Computed values

Hf₂CuAl₃ (space group Cm, monoclinic), neutral vacancy on the Al sublattice (VAl) (next to 2 Al and 1 Cu), 36 atoms per supercell, pure elements as reference by PET-OMat-S (machine-learned potential) → energy of formation 2.13 eV
ordered In₀.₂₅Ga₀.₇₅Se (space group P3m1, trigonal), neutral vacancy on the Se sublattice (VSe) (site 2 of 4), periodic cell with 32 atoms by HSE06 (remark: doubtful) → calculated largest spacing between adjacent energy levels near the Fermi level 0.683 eV
scandium orthoaluminate (ScAlO₃) (space group R3c, rhombohedral), neutral vacancy on the O sublattice (VO), 70 atoms per supercell, pure elements as reference by r2SCAN → energy of formation 7.07 eV
ordered Hf₀.₅Zr₀.₅H₂ (010) surface (space group C2/m, monoclinic), thickness t = 3.5 Å by PET-OMat-S (machine-learned potential) → surface energy 1.43 J/m2
dicerium trioxide (Ce₂O₃), slab model of the (0001) surface, thickness ≈ 12 Å, S substituted for the outermost O by PBEsol → nearest-neighbor distance averaged over all atoms 2.483 angstrom, geometric thickness (center to center of the outermost atoms) 11.73 angstrom, shortest interatomic distance between a substituted site and the remainder of the film 2.655 angstrom
Al4Sb3As (space group P-43m) by MACE-MPA-0 (machine-learned potential) → B_0 56 GPa
Cd₅HgS₃Se₃ (space group Pm, monoclinic) by PET-OMAD-S+D3(BJ) (machine-learned potential) → volume 25.7 Å³ per atom
Ir2Pd3 (space group Immm), (001) surface, 6.8 Å film by PBEsol → density of states N(E) averaged over approximately E_F ± 0.2 eV 1.669 states/eV per atom
TiMoS₂Te₂ (space group P3m1, trigonal), Sn incorporated on the Ti sublattice (SnTi), 1/4 substitution by LDA → density of states N(E) averaged over approximately E_F ± 0.4 eV 0.394 states/eV per atom
Fe₃Co₂Ni (space group P4/mmm, tetragonal), neutral Co antisite on the Ni site (CoNi), periodic cell with 24 atoms by PBEsol → density of states N(E) averaged over approximately E_F ± 0.4 eV 0.920 states/eV per atom, spin polarisation near the Fermi level -64.46 %, total magnetization of the cell 50.01 μB, max. atomic spin moment m_s 2.730 μB
Li₂TaNbO₆ (space group R3, rhombohedral), neutral Li antisite on the Ta site (LiTa), periodic cell with 40 atoms by HSEsol → calculated HOMO-LUMO energy gap ΔE_HL 0.000 eV, total magnetization of the cell 4 μB, max. atomic spin moment m_s 0.960 μB
GeSi₃C₃Sn (space group P3m1, trigonal), Sb incorporated on the Ge sublattice (SbGe), 1/4 substitution by TPSS → density of states N(E) averaged over approximately E_F ± 0.4 eV 0.197 states/eV per atom